r2SCAN+rVV10 gives TiGeO<sub>3</sub> (R-3, #148) a conduction-band density of states effective mass of 7.35 m₀, a minimum directional electron effective mass of 1.88 m₀, a m*<sub>e</sub> along the heaviest axis of 2.39 m₀, an energy separation to the next conduction band at the CBM of 0.44 eV, a DOS effective mass m<sub>d</sub>* for holes of 0.62 m₀ and a hole effective mass in the lightest direction of 0.54 m₀. r2SCAN+rVV10 predicts that ThCoBi (F-43m, #216) has a conduction-band density of states effective mass of 1.92 m₀, a minimum directional electron effective mass of 0.49 m₀, a m*<sub>e</sub> along the heaviest axis of 0.49 m₀, an energy separation to the next conduction band at the CBM of 1.53 eV, a DOS effective mass m<sub>d</sub>* for holes of 5.37 m₀ and a hole effective mass in the lightest direction of 1.29 m₀. r2SCAN+rVV10 gives AgIn<sub>2</sub>SbBr<sub>6</sub> (Fm-3m, #225) a conduction-band density of states effective mass of 0.74 m₀, a minimum directional electron effective mass of 0.29 m₀, a m*<sub>e</sub> along the heaviest axis of 0.29 m₀, an energy separation to the next conduction band at the CBM of 1.09 eV, a DOS effective mass m<sub>d</sub>* for holes of 0.96 m₀ and a hole effective mass in the lightest direction of 0.38 m₀. r2SCAN+rVV10 predicts that Ca<sub>2</sub>Ga<sub>2</sub>O<sub>2</sub>Se<sub>3</sub> (P-3m1, #164) has a conduction-band density of states effective mass of 0.25 m₀, a minimum directional electron effective mass of 0.15 m₀, a m*<sub>e</sub> along the heaviest axis of 0.93 m₀, an energy separation to the next conduction band at the CBM of 0.58 eV, a DOS effective mass m<sub>d</sub>* for holes of 2.77 m₀ and a hole effective mass in the lightest direction of 0.81 m₀. r2SCAN gives BaGaSbO (Pmn2<sub>1</sub>, #31) a conduction-band density of states effective mass of 0.24 m₀, a minimum directional electron effective mass of 0.09 m₀, a m*<sub>e</sub> along the heaviest axis of 0.92 m₀, an energy separation to the next conduction band at the CBM of 0.29 eV, a DOS effective mass m<sub>d</sub>* for holes of 0.82 m₀ and a hole effective mass in the lightest direction of 0.11 m₀. r2SCAN gives α-germanium selenide a conduction-band density of states effective mass of 0.69 m₀, a minimum directional electron effective mass of 0.07 m₀, a m*<sub>e</sub> along the heaviest axis of 2.26 m₀, an energy separation to the next conduction band at the CBM of 2.33 eV, a DOS effective mass m<sub>d</sub>* for holes of 0.66 m₀ and a hole effective mass in the lightest direction of 0.27 m₀. r2SCAN+rVV10 gives AgAuI<sub>2</sub> (I-42d, #122) a conduction-band density of states effective mass of 0.13 m₀, a minimum directional electron effective mass of 0.13 m₀, a m*<sub>e</sub> along the heaviest axis of 0.14 m₀, an energy separation to the next conduction band at the CBM of 2.47 eV, a DOS effective mass m<sub>d</sub>* for holes of 1.79 m₀ and a hole effective mass in the lightest direction of 0.71 m₀. r2SCAN+rVV10 gives Rb<sub>2</sub>Pd<sub>3</sub>Se<sub>4</sub> (Fmmm, #69) a conduction-band density of states effective mass of 1.44 m₀, a minimum directional electron effective mass of 0.50 m₀, a m*<sub>e</sub> along the heaviest axis of 1.63 m₀, an energy separation to the next conduction band at the CBM of 0.71 eV, a DOS effective mass m<sub>d</sub>* for holes of 2.50 m₀ and a hole effective mass in the lightest direction of 1.05 m₀. r2SCAN+rVV10 gives ICl (iodine monochloride) (P2<sub>1</sub>/c, #14) a conduction-band density of states effective mass of 3.63 m₀, a minimum directional electron effective mass of 1.06 m₀, a m*<sub>e</sub> along the heaviest axis of 5.05 m₀, an energy separation to the next conduction band at the CBM of 0.06 eV, a DOS effective mass m<sub>d</sub>* for holes of 4.84 m₀ and a hole effective mass in the lightest direction of 1.79 m₀. r2SCAN predicts that Tl<sub>2</sub>Ge<sub>4</sub>O<sub>9</sub> (P6<sub>3</sub>/m, #176) has a conduction-band density of states effective mass of 0.82 m₀, a minimum directional electron effective mass of 0.38 m₀, a m*<sub>e</sub> along the heaviest axis of 1.20 m₀, an energy separation to the next conduction band at the CBM of 0.84 eV, a DOS effective mass m<sub>d</sub>* for holes of 3.51 m₀ and a hole effective mass in the lightest direction of 1.47 m₀. r2SCAN predicts that Sr<sub>2</sub>BiTaO<sub>6</sub> (P2<sub>1</sub>/c, #14) has a conduction-band density of states effective mass of 0.56 m₀, a minimum directional electron effective mass of 0.52 m₀, a m*<sub>e</sub> along the heaviest axis of 0.71 m₀, an energy separation to the next conduction band at the CBM of 0.25 eV, a DOS effective mass m<sub>d</sub>* for holes of 1.03 m₀ and a hole effective mass in the lightest direction of 0.48 m₀. r2SCAN gives TlAlO<sub>2</sub> (R32, #155) a conduction-band density of states effective mass of 3.00 m₀, a minimum directional electron effective mass of 0.43 m₀, a m*<sub>e</sub> along the heaviest axis of 4.55 m₀, an energy separation to the next conduction band at the CBM of 1.66 eV, a DOS effective mass m<sub>d</sub>* for holes of 1.44 m₀ and a hole effective mass in the lightest direction of 1.03 m₀. r2SCAN predicts that AlOI (Pmmn) has a conduction-band density of states effective mass of 1.68 m₀, a minimum directional electron effective mass of 0.43 m₀, a m*<sub>e</sub> along the heaviest axis of 3.81 m₀, an energy separation to the next conduction band at the CBM of 0.73 eV, a DOS effective mass m<sub>d</sub>* for holes of 2.51 m₀ and a hole effective mass in the lightest direction of 0.25 m₀. r2SCAN+rVV10 predicts that CuCd<sub>2</sub>I<sub>5</sub> (P2<sub>1</sub>/m, #11) has a conduction-band density of states effective mass of 2.75 m₀, a minimum directional electron effective mass of 0.46 m₀, a m*<sub>e</sub> along the heaviest axis of 2.09 m₀, an energy separation to the next conduction band at the CBM of 0.43 eV, a DOS effective mass m<sub>d</sub>* for holes of 2.91 m₀ and a hole effective mass in the lightest direction of 0.49 m₀. r2SCAN predicts that ScTeI (Pmmn) has a conduction-band density of states effective mass of 1.65 m₀, a minimum directional electron effective mass of 0.61 m₀, a m*<sub>e</sub> along the heaviest axis of 1.77 m₀, an energy separation to the next conduction band at the CBM of 0.00 eV, a DOS effective mass m<sub>d</sub>* for holes of 0.77 m₀ and a hole effective mass in the lightest direction of 0.20 m₀. r2SCAN+rVV10 gives Li<sub>3</sub>CuCl<sub>4</sub> (Pm-3m, #221) a conduction-band density of states effective mass of 0.35 m₀, a minimum directional electron effective mass of 0.35 m₀, a m*<sub>e</sub> along the heaviest axis of 0.35 m₀, an energy separation to the next conduction band at the CBM of 2.97 eV, a DOS effective mass m<sub>d</sub>* for holes of 5.67 m₀ and a hole effective mass in the lightest direction of 1.04 m₀. r2SCAN gives double perovskite Sr<sub>2</sub>InSbO<sub>6</sub> a conduction-band density of states effective mass of 0.38 m₀, a minimum directional electron effective mass of 0.35 m₀, a m*<sub>e</sub> along the heaviest axis of 0.41 m₀, an energy separation to the next conduction band at the CBM of 2.99 eV, a DOS effective mass m<sub>d</sub>* for holes of 3.98 m₀ and a hole effective mass in the lightest direction of 2.24 m₀. r2SCAN+rVV10 gives K2AgAsBr6 (Fm-3m) a conduction-band density of states effective mass of 0.67 m₀, a minimum directional electron effective mass of 0.27 m₀, a m*<sub>e</sub> along the heaviest axis of 0.27 m₀, an energy separation to the next conduction band at the CBM of 2.62 eV, a DOS effective mass m<sub>d</sub>* for holes of 0.92 m₀ and a hole effective mass in the lightest direction of 0.34 m₀. r2SCAN+rVV10 gives W<sub>2</sub>SBr<sub>2</sub> (Cmcm, #63) a conduction-band density of states effective mass of 2.30 m₀, a minimum directional electron effective mass of 0.79 m₀, a m*<sub>e</sub> along the heaviest axis of 16.15 m₀, an energy separation to the next conduction band at the CBM of 0.16 eV, a DOS effective mass m<sub>d</sub>* for holes of 1.83 m₀ and a hole effective mass in the lightest direction of 0.23 m₀. r2SCAN gives LiGaSi<sub>2</sub>O<sub>6</sub> clinopyroxene (C2/c, #15) a conduction-band density of states effective mass of 0.46 m₀, a minimum directional electron effective mass of 0.43 m₀, a m*<sub>e</sub> along the heaviest axis of 0.50 m₀, an energy separation to the next conduction band at the CBM of 2.68 eV, a DOS effective mass m<sub>d</sub>* for holes of 6.95 m₀ and a hole effective mass in the lightest direction of 2.92 m₀. r2SCAN+D4 gives HfSb<sub>2</sub>Se<sub>5</sub> (P-3m1, #164) a conduction-band density of states effective mass of 2.24 m₀, a smallest vertical gap to the next band up among states near the conduction band edge of 0.78 eV, a minimum directional electron effective mass of 0.45 m₀, a m*<sub>e</sub> along the heaviest axis of 3.79 m₀, an energy separation to the next conduction band at the CBM of 0.87 eV and a DOS effective mass m<sub>d</sub>* for holes of 1.21 m₀. r2SCAN+D4 gives Bi<sub>2</sub>Cd<sub>2</sub>S<sub>3</sub>I<sub>4</sub> (P-3m1, #164) a conduction-band density of states effective mass of 0.44 m₀, a smallest vertical gap to the next band up among states near the conduction band edge of 1.18 eV, a minimum directional electron effective mass of 0.17 m₀, an energy separation to the next conduction band at the CBM of 1.42 eV, a DOS effective mass m<sub>d</sub>* for holes of 4.69 m₀ and a smallest energy separation to the next band among states near the valence band maximum of 0.00 eV. r2SCAN predicts that TlCuO (Cmcm, #63) has a conduction-band density of states effective mass of 0.449 m₀, a minimum directional electron effective mass of 0.12 m₀, a m*<sub>e</sub> along the heaviest axis of 1.209 m₀, an energy separation to the next conduction band at the CBM of 2.02 eV, a DOS effective mass m<sub>d</sub>* for holes of 5.91 m₀ and a hole effective mass in the lightest direction of 0.73 m₀. r2SCAN gives LiZnP (F-43m) a conduction-band density of states effective mass of 0.733 m₀, a minimum directional electron effective mass of 0.326 m₀, a m*<sub>e</sub> along the heaviest axis of 0.326 m₀, an energy separation to the next conduction band at the CBM of 1.21 eV, a DOS effective mass m<sub>d</sub>* for holes of 1.36 m₀ and a hole effective mass in the lightest direction of 0.382 m₀.